Simulation summary

HSE06 on r²SCAN geometries predicts that B on Si's site at the Si core of the Frank partial of vacancy type in silicon carbide (P6_3mc, #186) (4H, 1/4[0001] Burgers vector, ⟨11-20⟩ line, (0001) fault, lowest core configuration found, one defect per 12.3 Å of dislocation line) (remark: the same calculation in r2SCAN missed its lab check in Si) has a binding energy to the dislocation (positive if they attract, Fermi level at mid-gap, charge +1 at the core and -1 in the bulk) of 1.30 eV, a binding energy to the dislocation (positive if they attract, charge 0) of 2.71 eV and a binding energy to the dislocation (positive if they attract, charge -1) of 1.00 eV. dielectric-dependent r²SCAN hybrid on r²SCAN geometries gives Zr on Si's site at the perfect 60° dislocation in silicon (Fd-3m, #227) (Burgers vector 1/2⟨110⟩, line along ⟨110⟩, glide plane (111), core structure: glide set, with a 5/7 ring and its core atoms paired along the line, one defect per 15.4 Å of line) (remark: the same calculation in r2SCAN missed its lab check) a binding energy to the dislocation (positive if they attract, charge 0) of 1.68 eV.